First-principles data

We ran DD-PBE0 on HSE06 geometries on Hf on Si's site in beta-Si3N4 (P63/m) (charge -1, spin 1/2, about Cs symmetry, nucleus: Si with 4 N at 1.72 to 1.74 Å, 4.6 Å from the atom with the most spin) (remark: the isotropic part lacks core polarization) and found that its isotropic hyperfine constant a(²⁹Si) is -65.4 MHz and its A_dip(²⁹Si) (A∥ = A_iso + 2A_dip) is -3.76 MHz.